Formula & Space group & System & Functional & Remark & Result \\
\hline
tetragonal FeCo₃Al₂ & P4/mmm & uniaxially strained by -0.5% along [001] & r2SCAN & doubtful & magnetic moment 0.23 Bohr magnetons per atom \\
Ti2MoGe2Si4 & C222 & - & PBEsol & - & atomic volume 14.1 Å3/atom \\
monoclinic BeCd₃SeTe₃ & Cm & - & HISS & - & theoretical VBM–CBM gap 1.97 eV \\
tetragonal CSi₇ & P4̄m2 & uniaxially strained by -3% along [110] & PBEsol & - & DOS within ~0.2 eV of E_F 0.074 states/eV per atom; total energy per atom referenced to zero strain 6.495 meV per atom; longitudinal stress in uniaxial tension (+) or compression (−) -3.824 GPa \\